formula & case & functional & remark & isotropic ⁸⁹Y hyperfine coupling a [MHz] & axial ⁸⁹Y hyperfine coupling b (A∥ = a + 2b) [MHz] \\
\hline
cubic yttria & complex formed by N substituting for O and Ge substituting for Y, charge +3, spin 1/2, on the Y site with 6 O at a mean 2.28 Å, about C1 symmetry, nucleus: Y with 6 O at 2.18 to 2.42 Å, 3.3 Å from the atom with the most spin & r²SCAN on HSE06 geometries & the isotropic part lacks core polarization & -7.50 & -1.28 \\